DFT results

r²SCAN+rVV10 predicts that a-Zr–Si–Ti–O (19.3 at.% Zr, 7.7 at.% Si, 6.3 at.% Ti and 66.7 at.% O) (remark: a learned potential made the glass) has a mass per unit volume of 4.441 g/cm³, a Young modulus of 120 GPa, an average coordination number of the cations of 5.67, an average bond length of 2.014 Å and an energy of formation of -3.41 eV per atom. r²SCAN+rVV10 predicts that a-Si–Al–Sr–O (18.8 at.% Si, 12.4 at.% Al, 6.4 at.% Sr and 62.5 at.% O) (remark: a learned potential made the glass) has a mass per unit volume of 2.840 g/cm³, a Young modulus of 75.2 GPa, an average coordination number of the cations of 4.51, an average bond length of 1.919 Å and an energy of formation of -3.13 eV per atom. r2SCAN predicts that amorphous CoTaB alloy (atomic ratio Co:Ta:B = 66:12:22) (remark: a learned potential made the glass) has a mass per unit volume of 10.05 g/cm³, a mean coordination of 12.0, an average bond length of 2.450 Å and an energy of formation of -0.0356 eV per atom. r²SCAN+rVV10 gives a-AsTeSe (atomic ratio As:Te:Se = 16:46:38) (remark: a learned potential made the glass) a mass per unit volume of 5.081 g/cm³, a Young modulus of 16.5 GPa, a mean coordination of 2.27, an average bond length of 2.601 Å and an energy of formation of 0.0637 eV per atom. r²SCAN+rVV10 gives a-SbSeS (atomic ratio Sb:Se:S = 7:37:56) (remark: a learned potential made the glass) a mass per unit volume of 3.179 g/cm³, a Young modulus of 10.9 GPa, an average bond length of 2.261 Å and an energy of formation of 0.0656 eV per atom. r2SCAN gives amorphous TaWSi alloy (atomic ratio Ta:W:Si = 68:6:26) (remark: a learned potential made the glass) a mass per unit volume of 13.86 g/cm³, a mean coordination of 12.2, an average bond length of 2.898 Å and an energy of formation of -0.178 eV per atom. r²SCAN+rVV10 gives a-Ti–Bi–Ga–Ta–O (17.1 at.% Ti, 10.4 at.% Bi, 6.1 at.% Ga, 2.1 at.% Ta and 64.3 at.% O) (remark: a learned potential made the glass) a mass per unit volume of 6.032 g/cm³, a Young modulus of 89.4 GPa, an average coordination number of the cations of 5.46, an average bond length of 2.058 Å and an energy of formation of -2.59 eV per atom. r²SCAN+rVV10 gives amorphous Al41B32Si20Zn7 oxide (remark: a learned potential made the glass) a mass per unit volume of 2.606 g/cm³, a Young modulus of 85.6 GPa, an average coordination number of the cations of 3.88, an average bond length of 1.669 Å and an energy of formation of -2.83 eV per atom.